Formula, Symmetry, Functional, Remark, ΔE_mix vs. Pmn21 InGa2N3 and Pmn21 InAl2N3 [meV atom⁻¹]
InAlGaN3, Pmn2_1, PBE0, doubtful: it includes the strain energy of another functional's geometry, -8.660